Simulation summary

Compound, Case, Functional, Bader charge of the reacting Ti atom at the transition state [e], Bader charge of the reacting C atom at the transition state [e], Bader charge of the reacting O atom at the transition state [e]
clean TiN(100), "reaction C2F3O2* → C2F3O* + O* at a full inhibitor layer of CF3COOH (bound by CF3COOH → C2O2F3* + ½ H2; 5.6 per nm²), 1.78 nm² supercell", r²SCAN+rVV10, 1.95, 0.72, -0.88